formula, space group, case, theory, remark, result
amorphous In-Ga-Zn-O (In:Ga:Zn = 1:3:2), -, "O atom (bonded to 2 Ga and 1 Zn at 1.85 to 1.92 Å) (the highest in coupling of 3 such), quenched, defect-free, sample ID 7", DFT-r2SCAN, such values missed their lab check; a learned potential made the glass, ¹⁷O C_Q 5.75 MHz; electric field gradient asymmetry parameter 0.22
CuAl2, "I4/mcm, tetragonal", "Mo_Al-O_i pair, θ phase structure, 96-site supercell, 3.88 Å apart, sharing no host neighbours, O beside 4 Al", PBEsol on rescaled r2SCAN geometries, "not checked against measurements; the interaction reaches far, so further shells and periodic images may matter", binding energy (positive for attraction) -0.069 eV
SnH2Br + Br⁻ channel of DEA to gaseous SnH2Br2, -, -, r2SCAN-D4//ωB97X-D3(BJ), not checked against measurements, thermodynamic threshold energy at 0 K -0.04 eV
amorphous In-Ga-O (In:Ga = 3:1) containing one interstitial N2 molecule, -, "site next to a void, relaxing at q = 0 to an N2 molecule with no N–metal bonds, Fermi level at the CBM, referenced to gas-phase N2", HISS, a learned potential made the glass; not checked against measurements; without dispersion; one site in one model, "defect formation energy, q = 0 1.33 eV"
Cl-terminated Si(100)-(2×1) (one Cl per dimer atom), -, "S atom (bonded to 2 Si of the surface) of adsorbed atomic S, adsorbed at an areal density of 0.85/nm²", r2SCAN ΔSCF on r2SCAN+rVV10 geometries, "its lab check passed, but had no case like this; a bond of the surface opens", "E_B(S 2p3/2) (adsorbate-free surface E_vac = 0, calibrated to one experimental line) 167.45 eV"
clean Mo(110) surface, -, "reaction SiMe3(NHSiMe3) → C6H18NSi2* + H* (by C-H scission; SiMe3(NHSiMe3) = hexamethyldisilazane), simulation cell cross-section 1.12 nm²", RPBE//r2SCAN+rVV10, not checked against measurements, "ΔE, separated reactants → adsorbed products, annealed surface 0.19 eV"
BuNH2 adsorbed on α-cristobalite SiO2(101) with 2.4 OSiMe3 and 2.4 OH per nm², -, "molecular adsorption, coverage 0.61 nm⁻²", ωB97M-V//r2SCAN+rVV10, not checked against measurements; one of several forms of this termination, E_ads (negative for stable adsorption) -0.94 eV
CaF2, Fm-3m, "As on F's site, with the pure elements as reservoirs", r2SCAN with HSE06 band edges, not checked against measurements, formation energy (E_F = E_g/2) 9.86 eV; equilibrium charge state for a mid-gap Fermi level 2 e
AlN, -, "carbon interstitial, charge 0, spin 1, about Cs symmetry, nucleus: Al with 4 N at 1.92 to 1.96 Å, 2.49 Å from the atom with the most spin", DFT-HSE06, the ground state is unsure; the isotropic part lacks core polarization, smallest-magnitude principal component of A(²⁷Al) -0.65 MHz; principal ²⁷Al hyperfine coupling of second-largest magnitude -5.75 MHz; aluminum-27 A-tensor principal value with the largest magnitude -6.00 MHz
amorphous In-Ga-Zn-O (In:Ga:Zn = 2:1:2), -, "O atom (bonded to 1 Ga and 3 Zn; 2.64 Å from the defect) at an O vacancy holding one H (charge +1; as H on metal; the missing O was bonded to 2 In and 2 Zn; nearest metals Zn at 1.8 Å, Zn at 1.9 Å, In at 2.2 Å, In at 2.6 Å and Ga at 3.4 Å)", LAK on r2SCAN geometries, "such values missed their lab check; a learned potential made the glass; the sign means little, as η is near 1", ¹⁷O C_Q 2.07 MHz
amorphous In-Ga-Zn oxide (In:Ga:Zn = 2:3:1), -, "O atom (bonded to 1 In, 1 Ga and 1 Zn; 2.54 Å from the defect) at interstitial H (charge -1; as H on metal; nearest metals Ga at 1.6 Å, Zn at 1.7 Å, Ga at 2.5 Å, Ga at 3.0 Å and In at 3.0 Å)", HSE06 on r2SCAN geometries, such values missed their lab check; a learned potential made the glass; usually not the lowest form at this charge; includes a lasting rearrangement of the glass, ¹⁷O C_Q 5.02 MHz
"α-phase Al2O3(0001) surface after hydroxylation, with an areal density of bridging OH of 15.3 nm⁻²", -, "reaction O-SiMe2(NMe2)* + H2O → O-SiMe2(OH)* + HNMe2 (co-reactant's ligand exchange; following O-H* + SiMe2(NMe2)2 → O-SiMe2(NMe2)* + HNMe2; the grafted Si is bonded to one O of the surface), periodic surface cell, 1.37 nm²", rev-vdW-DF2//r2SCAN+rVV10, not checked against measurements, "E_ads before reaction (negative = bound) -0.62 eV; energy of the separated products relative to the separated reactants -0.32 eV; reaction energy at the most stable site found, from separated reactants to separated products -0.50 eV; product-complex energy relative to the separated reactants (products adsorbed, not yet desorbed) -0.84 eV; energy of desorption of the gaseous product 0.52 eV"
reaction Ta((CH3)3CN)(N(CH3)2)2(NH3)* → Ta((CH3)3CN)(HN(CH3)2)(N(CH3)2)(NH2)* on N-terminated ε-TaN(10-11), -, -, harmonic transition-state theory on RPBE//rev-vdW-DF2, -, "log10 of the forward rate constant in s⁻¹ at 200 °C 4.4; log10 of the forward rate constant in s⁻¹ at 300 °C 5.9; log10 of the forward rate constant in s⁻¹ at 400 °C 7.0; log10 k_b(300 °C) in s⁻¹, backward reaction 5.7"
"aqueous conversion of [Cu(C4H5NO4)(H2O)3] (octahedral, doublet, ligand bound by 1 amine N and 2 carboxyl O) to [Cu(C4H5NO4)(H2O)2] (square pyramidal, doublet, ligand bound by 1 amine N and 2 carboxyl O)", -, "balanced by liquid water; ligand, in any protonation state: iminodiacetate", PBE0-D3(BJ)/SMD//B3LYP-D4 with no outer waters, not checked against measurements, standard Gibbs energy change at 25 °C -8.3 kJ mol⁻¹
NbAs, "I4_1md, tetragonal", "unsupported 0.59-nm-thick nanosheet with (001) faces, made, 4 atomic planes, different top and bottom terminations (top: Nb), 300 K, current flow in the better-conducting in-plane ⟨100⟩ direction", DFT-r2SCAN, "not checked against measurements; magnetic here, unlike the bulk, perhaps spuriously", ballistic-limit G/W 2.73 G₀/nm; area-normalized ballistic conductance 0.359 ×10¹⁵ S/m²; (G_bal/A)/(G_bal/A)_bulk 7.12; σ/σ_bulk in the constant relaxation time approximation with τ = τ_bulk 5.26; majority-spin ballistic conductance fraction G_maj/(G_maj + G_min) 69 %
interstitial O near the interfaces of the HfO2/SiO2 stack on Si(001), -, "SiO2/Si(001) interface 1 (upper Si face), 1.1 Å into the a-SiO2, bound to 2 Si in the 0 charge state and 2 Si in the -2 state", TASK, one site in one model; the defect moves or rebonds away from this site; not converged with the cell's size; its depth differs with its charge; the same calculation in HSE06 missed its lab check, effective Hubbard correlation energy U of the defect at charge -1 -9.10 eV